{"formula": "amorphous B₀.₉Si₀.₁O₁.₅₅/Ge₇Sn heterojunction", "xc": "dielectric-dependent PBE0", "remark": "a learned potential made the glass; this method failed its lab check", "calculated Eg,ins [eV]": 10.651}